Compound, Space group, Method, Average volume per atom [Å^3/atom]
Co3Al, I4/mmm, PBEsol, 11.0